DFT results

compound; space group; case; functional; quadrupole coupling eQVzz/h of ⁶⁹Ga [MHz]; net spin on the atom (in its Voronoi cell) [electrons]
wurtzite GaN; -; potassium atom occupying a gallium lattice site, charge -1, spin 1/2, about Cs symmetry, nucleus: Ga with 4 N at 1.94 to 1.98 Å, 4.95 Å from the atom with the most spin; r²SCAN on HSE06 geometries; 4.47; 0.000
beta-Ga2O3; C2/m; Ca on Ga's site next to In on Ga's site, charge 0, spin 1/2, on the Ga site with 6 O at a mean 2.00 Å and the Ga site with 6 O at a mean 2.00 Å, about C1 symmetry, nucleus: Ga with 6 O at 1.93 to 2.06 Å, 2.06 Å from the atom with the most spin; PBEsol on HSE06 geometries; 11.5; -0.004